{"compound": "diamond cubic elemental silicon", "space_group": "Fd-3m", "system": "Si self-interstitial adjacent to Sb on a lattice site (Si(i)–Sb(Si)), charge 0, spin 1/2, about Cs symmetry, nucleus: Sb with 2 Si at 2.45 to 2.47 Å, part of the defect and with the most spin", "method": "r2SCAN on HSE06 geometries", "remark": "the isotropic part lacks core polarization; in a test radical the isotropic part was over 25% off the all-electron value", "isotropic ¹²¹Sb hyperfine coupling a [MHz]": -158, "axial ¹²¹Sb hyperfine coupling b (A∥ = a + 2b) [MHz]": 308}